{"formula": "ordered Sn0.1Ge0.1Si0.8", "sg": "P1", "case": "Si_i (q = 0) center, 30-atom cell, from the pure elements", "xc": "GGA-PBEsol", "defect formation energy [eV]": 3.1}
{"formula": "CaYPt2", "sg": "P4/mmm", "case": "neutral Pt-on-Ca antisite, 32-atom cell, from the pure elements", "xc": "r²SCAN", "defect formation energy [eV]": 1.8}